[DFT (r2SCAN)] cubic VMnFeSn intermetallic (F-43m) (remark: doubtful: a missing or small moment may come from starting with too little spin, or none): density = 8.932 g/cm³, mean distance to the nearest neighbour = 2.568 Å, lattice constant a = 5.930 Å, mean distance from the V site to its 8 nearest neighbours = 2.568 Å
[DFT (r2SCAN)] rhombohedral In3Al2AsSb4 (R3m): density = 5.072 g/cm³, mean distance to the nearest neighbour = 2.672 Å, lattice constant a = 4.465 Å, lattice constant c = 54.64 Å, mean distance from the As site to its 4 nearest neighbours = 2.644 Å
[DFT (r2SCAN)] tetragonal zinc germanate (I-42d): density = 5.268 g/cm³, mean distance to the nearest neighbour = 1.817 Å, lattice constant a = 7.118 Å, lattice constant c = 6.654 Å, mean distance from the Ge site to its 4 nearest neighbours = 1.760 Å; vs measured: Zn2GeO4 (hexagonal, R-3): density 4.82 g/cm³
[DFT (PBEsol)] cubic Ba2CrSbO6 (Fm-3m): density = 7.012 g/cm³, mean distance to the nearest neighbour = 2.168 Å, lattice constant a = 8.019 Å, mean distance from the Ba site to its 12 nearest neighbours = 2.835 Å
[DFT (r2SCAN)] BeCd4SeTe4 (R3m): density = 5.542 g/cm³, mean distance to the nearest neighbour = 2.667 Å, lattice constant a = 4.445 Å, lattice constant c = 55.05 Å, mean distance from the Be site to its 4 nearest neighbours = 2.599 Å
[DFT (r2SCAN)] HgSn4S5 (R-3m): density = 5.836 g/cm³, mean distance to the nearest neighbour = 2.865 Å, lattice constant a = 4.089 Å, lattice constant c = 49.27 Å, mean distance from the Hg site to its 6 nearest neighbours = 2.826 Å
[DFT (r2SCAN)] Pt2CuAl (P4/mmm): density = 14.51 g/cm³, mean distance to the nearest neighbour = 2.643 Å, lattice constant a = 3.968 Å, lattice constant c = 3.494 Å, mean distance from the Pt site to its 12 nearest neighbours = 2.697 Å
[DFT (r2SCAN)] BaAu2TiTe4 (I222): density = 6.655 g/cm³, mean distance to the nearest neighbour = 2.753 Å, lattice constant a = 6.918 Å, lattice constant b = 8.742 Å, lattice constant c = 8.990 Å, mean distance from the Ti site to its 4 nearest neighbours = 2.642 Å